1. peroxide defect (q = +2) formed by hole self-trapping in amorphous In-Zn oxide with In:Zn = 1:3, within a few angstroms of a valence-band-edge oxygen atom, originally with zinc neighbors at 1.93, 1.96, 1.97 and 2.01 Å: HSE06 (relaxed in HSE06) (remark: a learned potential made the glass; not checked against measurements, and a related check on crystals missed; one site in one model) effective correlation energy U -0.51 eV
2. In_Hf near the a-HfO2/a-InGaZn4O7 interface, at a depth of 0.7 Å in amorphous HfO2 from interface 1, 5-fold coordinated by O: TASK (remark: one site in one model; the same calculation in HSE06 missed its lab check) effective correlation energy U (charge 0) 0.02 eV
3. oxygen interstitial defect in amorphous In-Ga-Zn oxide of metal composition In:Ga:Zn = 3:2:1, at a site where it relaxes in charge state 0 to a peroxide ion, with O–In bonds of 2.12 and 2.18 Å on one O and 2.19 and 2.25 Å on the other: DFT-HSE06 (remark: a learned potential made the glass; not checked against measurements, and a related check on crystals missed; a single hole may be bound too weakly; one site in one model; includes a lasting rearrangement of the glass) effective correlation energy U -0.73 eV
4. O vacancy near the SiO2/Si(001) interface (model 3), at a depth of 5.6 Å in amorphous SiO2 from interface 1, 2-fold coordinated by Si: HISS (remark: one site in one model; not converged with the cell's size; the same calculation in HSE06 missed its lab check) effective correlation energy U (charge +1) -1.54 eV
5. an O vacancy near the interface of amorphous HfO2 on amorphous InGa3Zn2O8, 6.3 Å into the amorphous InGa3Zn2O8 from interface 2, at a site bonded to 3 Ga + 1 Zn: TASK (remark: one site in one model; a nearby site is lower; a lower state of another sort isn't counted; a lower structure may be missing; the same calculation in HSE06 missed its lab check) effective correlation energy U (charge +1) -1.22 eV
6. O at an interstitial site in amorphous In-Zn oxide (In:Zn = 1:5 at. ratio), site where the 0 charge state forms a peroxide anion, one O coordinated to three Zn at 1.99, 2.01 and 2.30 Å, the other to two Zn at 1.96 and 2.05 Å: HISS (remark: a learned potential made the glass; not checked against measurements, and a related check on crystals missed; a single hole may be bound too weakly; one site in one model) effective correlation energy U -1.26 eV
7. near-interfacial V_O in model 2 of an amorphous SiO2/InGaZnO4 bilayer, both layers amorphous, a-InGaZnO4 side, 6.6 Å from interface 1, local coordination 3 Ga + 1 In: DFT-r2SCAN (remark: one site in one model; a nearby site is lower; a lower state of another sort isn't counted; a lower structure may be missing; the same calculation in HSE06 missed its lab check) effective correlation energy U (charge +1) -0.54 eV
8. near-interface H interstitial in Al2O3/Si(001), 7.9 Å into the Si from interface 2, the lower (001) face of Si against Al2O3, bonded to 2 Si at charge +1, bonded to 1 Si at charge -1: HISS (remark: one site in one model; the same calculation in HSE06 missed its lab check) effective correlation energy U (charge 0) -0.06 eV
9. +2 charged peroxide defect (self-trapped holes) in amorphous indium gallium zinc oxide (In:Ga:Zn = 5:1:3), on atoms within a few Å of an O site at the top of the valence band, originally bonded to Zn at 1.95 Å, Zn at 2.05 Å, In at 2.15 Å, In at 2.19 Å: HSE06 (relaxed in HSE06) (remark: a learned potential made the glass; not checked against measurements, and a related check on crystals missed; one site in one model) effective correlation energy U -1.09 eV
10. N on O's site in amorphous In-Ga-Zn oxide (In:Ga:Zn = 2:1:3), at an O site originally bonded to Ga at 1.86 Å, Zn at 1.99 Å, Zn at 2.07 Å, In at 2.24 Å: DD-PBE0 (remark: a learned potential made the glass; not checked against measurements, and a related check on crystals missed; a single hole may be bound too weakly; one site in one model) effective correlation energy U -0.59 eV
11. O at an interstitial site in amorphous In-Zn oxide (In:Zn = 5:1 at. ratio), at a site where it rests at charge 0 as a peroxide ion, with O bonded to In at 2.24 Å, In at 2.26 Å, In at 2.48 Å, and O bonded to Zn at 1.99 Å, In at 2.16 Å, In at 2.47 Å: HISS (remark: a learned potential made the glass; not checked against measurements, and a related check on crystals missed; a single hole may be bound too weakly; one site in one model; a lower form of another sort isn't counted) effective correlation energy U -1.48 eV
12. V_O defect in the interface region of a-Al2O3 on a-InGaZnO4, a-InGaZnO4 side, 3.9 Å from interface 2, local coordination 3 Ga + 1 Zn: DFT-r2SCAN (remark: one site in one model; not converged with the cell's size; an unsure charge correction; a lower structure may be missing; the same calculation in HSE06 missed its lab check) effective correlation energy U (charge +1) -1.14 eV